DFT results

At the BEEF-vdW on rev-vdW-DF2 geometries level, an ordered monolayer of the thiol C12H26S (R-SH → RS* + ½ H2, R = dodecyl) on bare NiAl(110) (remark: this kind of calculation missed its lab check) shows a packing density with the lower energy per molecule (3.46 vs. 4.33) of 3.46 molecules/nm².